Computed values

Sn3Ge3Si8 (#1) / DFT-PBEsol / lattice constant a 4.046 Å / b-axis length 4.046 Å / unit cell dimension c 23.27 Å
Mg6PtGa2 (P31m), Sn substituting for Mg (13-fold site), 1 in 36 / DFT-PBEsol / lattice constant a 7.730 Å / unit cell dimension c 3.316 Å / avg. dopant–NN distance (13 neighbors) 3.114 Å / change in cell volume per atom 0.758 %
GaAl2P3 (#4) / DFT-r2SCAN / lattice constant a 3.860 Å / b-axis length 6.350 Å / unit cell dimension c 10.21 Å
TaNbVN3 (#156), point defect C_N (next to 3 Nb and 3 Ta), doped with 16.7% carbon / DFT-r2SCAN / lattice constant a 2.907 Å / unit cell dimension c 8.392 Å / avg. dopant–NN distance (6 neighbors) 2.206 Å / change in cell volume per atom 0.980 %
MnFe3Si4 (#146) / DFT-PBEsol / lattice constant a 6.245 Å / unit cell dimension c 7.658 Å
Cs2PdHgCl6 (#139), point defect Rb_Cs, 1/6 substitution / DFT-r2SCAN / lattice constant a 7.476 Å / unit cell dimension c 10.73 Å / avg. dopant–NN distance (12 neighbors) 3.750 Å / change in cell volume per atom -0.658 %
SrNb2V2O11 (Cm), Hf substituting for V (site 1 of 2), 1 in 4 / DFT-HSE06 / lattice constant a 9.313 Å / b-axis length 5.711 Å / unit cell dimension c 9.372 Å / avg. dopant–NN distance (4 neighbors) 1.961 Å / change in cell volume per atom 1.429 %
ordered PbSe0.4Te0.6 (#71) / DFT-r2SCAN / lattice constant a 4.509 Å / b-axis length 6.424 Å / unit cell dimension c 22.59 Å